Computed values

In3S4 [I41/amd], Zr_In center (6-fold site), substituted fraction x = 1/12
functional: DFT-PBEsol
lattice parameter along the a axis: 7.747 Å
lattice constant c: 11.05 Å
average distance from the dopant site to its 6 nearest neighbors: 2.574 Å
volume change per atom: 0.050 %